{"compound": "second intermediate along the pathway by which HF breaks the Si–O bond of Si(OSiH3)F2-OSiH3 (a cluster representing SiO2) in water", "system": "3 further explicit waters, etchant at 1 mol/L, associative path; at this point: adduct", "method": "B3LYP-D4/C-PCM", "Si-O bond distance (bond to the leaving group) [Å]": 1.843}
{"compound": "dissociative electron capture by gaseous SnH3I to give SnH2I⁻ and atomic hydrogen", "method": "CCSD(T)//ωB97X-D3(BJ)", "remark": "not checked against measurements", "thermodynamic threshold (T = 0 K) [eV]": 0.40}
{"compound": "Ru_Pd in a-Pd80Si20", "system": "mean of the per-site values", "method": "r2SCAN", "remark": "not checked against measurements; a learned potential made the glass; the electronic state varies in some hops; other atoms move most in some hops; some hops don't start from their lowest state; only 2 sites gave a value; sites were chosen for an easy hop of the host's atom", "Em into a neighbouring V_Pd [eV]": 0.29}
{"compound": "gas-phase dissociative electron attachment e⁻ + Co(MeCp)(CO)2 → Co(CO)2 + MeCp⁻", "method": "r²SCAN-D4//ωB97X-D3(BJ)", "remark": "not checked against measurements", "thermodynamic threshold (T = 0 K) [eV]": 2.25}
{"compound": "an extra Al atom in organosilicate glass (SiCOH) with CH2 as a quarter of its bridges", "system": "charge +2, Fermi level at mid-gap, mean over cells' lowest sites", "method": "PBEsol on r²SCAN geometries", "remark": "not checked against measurements; the glass is a bond-switching model", "E_sol vs. bulk Al [eV]": 4.18, "solution energy referenced to the isolated Al atom [eV]": 0.37}
{"compound": "the reaction NH2CH2CH2N* → NHCH2CH2N* + H* on Al/Ni-terminated NiAl(110)", "method": "rev-vdW-DF2", "remark": "this method missed its lab check", "activation energy from the adsorbed reactant [eV]": 1.07}
{"compound": "orthorhombic Ru2Si3", "space_group": "Pbcn", "method": "rev-vdW-DF2", "minimum Ru-Ru distance [Å]": 2.874, "nearest Ru–Si separation [Å]": 2.330, "minimum Si-Si distance [Å]": 2.652}
{"compound": "hydroxylated (-111) surface of monoclinic HfO2 with 2.3 terminal and 2.3 bridging OH groups per nm²", "system": "Cl atom (bonded to Si; one of 3 alike) of intact adsorbed Si2Cl6, θ = 0.76 nm⁻²", "method": "PBEsol ΔSCF on r²SCAN+rVV10 geometries", "remark": "not checked against measurements; partly dissociated, with a bond stretched by over 18%; at best metastable, as a reacted form is lower", "Cl 2p3/2 core-level shift with respect to Si-bound Cl in gaseous Si2Cl6 [eV]": -1.94}
{"compound": "amorphous InGaZnO4", "system": "O atom (bonded to 3 In and 1 Zn; 3.91 Å from the defect) at interstitial H (charge -1; as H on metal; nearest metals Ga at 1.6 Å, Zn at 1.8 Å, Zn at 2.9 Å, Zn at 3.2 Å and Zn at 3.3 Å)", "method": "r2SCAN", "remark": "not checked against measurements; a learned potential made the glass; the structure isn't a minimum in HSE06; usually not the lowest form at this charge; without the cell's charged background, about 0.2 eV higher per unit of positive charge; with the core hole its sign may differ", "initial-state O 1s core-level shift (CLS) from the mean O binding energy in the defect-free film [eV]": -0.38, "O 1s binding energy shift in the initial-state approximation, relative to the same atom without the defect [eV]": -0.57}
{"compound": "4H-SiC", "space_group": "P63mc", "system": "S migration by the vacancy mechanism, path: the lowest for long-range travel within one plane, on Si's site, paired with a vacancy of Si, charge -2", "method": "HSE06", "remark": "a rival form or path lies close; not checked against measurements", "migration volume (positive if pressure raises the barrier) [Å^3]": 0.9, "rate of change of the diffusion barrier with equibiaxial tensile strain in the (001) plane [meV/%]": -55, "min. dE_m/dε over orientations (uniaxial stress ∥ [100], tensile ε > 0) [meV/%]": -78, "max. dE_m/dε over orientations (uniaxial stress ∥ [100], tensile ε > 0) [meV/%]": 63}
{"compound": "amorphous In-Ga-Zn oxide (In:Ga:Zn = 2:1:1)", "system": "Zn atom (neighbours O at 1.90, 1.91, 1.92 and 2.11 Å; nearest metal Zn at 2.89 Å), defect-free, quenched sample 7", "method": "r2SCAN", "remark": "not checked against measurements; a learned potential made the glass", "initial-state Zn 1s core-level shift (CLS) from the mean Zn binding energy in the defect-free film [eV]": -0.23}
{"compound": "rutile GeO2", "space_group": "P42/mnm", "system": "interstitial Cl", "method": "r²SCAN with HSE06 band edges", "remark": "a lower state may be missing; a further charge may be stable", "q_max (stable charge states) [e]": 3, "q_min (lowest stable charge state) [e]": -1}